Calculated properties

GeWO5 (Ima2) by r²SCAN+rVV10 → density ρ 6.03 g/cm3, energy above the lowest-energy combination of other phases 67 meV per atom, cohesive energy 5.90 eV/atom
ZrRuP2 (P63/mmc) by r²SCAN+rVV10 → density ρ 6.46 g/cm3, energy above the lowest-energy combination of other phases 283 meV per atom, cohesive energy 5.78 eV/atom, N(E_F) 0.66 per eV per atom
Fe2CO2F6 (Ima2) by r²SCAN+rVV10 → density ρ 3.20 g/cm3, cohesive energy 4.85 eV/atom
CdIn2SnSb4 (Pmn21) by r²SCAN+rVV10 → density ρ 5.70 g/cm3, energy above the lowest-energy combination of other phases 10 meV per atom, cohesive energy 2.78 eV/atom
SnTeS4 (P2/m) by r²SCAN+rVV10 → density ρ 4.33 g/cm3, energy above the lowest-energy combination of other phases 57 meV per atom, cohesive energy 3.25 eV/atom
CuWF8 (Pnma) by r²SCAN+rVV10 → density ρ 5.06 g/cm3, energy above the lowest-energy combination of other phases 60 meV per atom, cohesive energy 4.49 eV/atom
MoGa2Si (P1) by r2SCAN → density ρ 7.52 g/cm3, energy above the lowest-energy combination of other phases 154 meV per atom, cohesive energy 4.13 eV/atom, N(E_F) 0.31 per eV per atom
ZrRu2O5 (C2/m) by r2SCAN → density ρ 6.72 g/cm3, energy above the lowest-energy combination of other phases 343 meV per atom, cohesive energy 5.79 eV/atom
BiScO2 (P63/mmc) by r²SCAN+rVV10 → density ρ 7.52 g/cm3, energy above the lowest-energy combination of other phases 127 meV per atom, cohesive energy 5.71 eV/atom, N(E_F) 0.11 per eV per atom
BaCaPd2O5 (P-1) by r2SCAN → density ρ 5.91 g/cm3, energy above the lowest-energy combination of other phases 113 meV per atom, cohesive energy 4.64 eV/atom
Mg2ZrO3 (R-3) by r2SCAN → density ρ 4.79 g/cm3, energy above the lowest-energy combination of other phases 166 meV per atom, cohesive energy 5.72 eV/atom, N(E_F) 0.29 per eV per atom
ZnMnO2 (I-42d) by r2SCAN → density ρ 5.13 g/cm3, energy above the lowest-energy combination of other phases 15 meV per atom, cohesive energy 4.35 eV/atom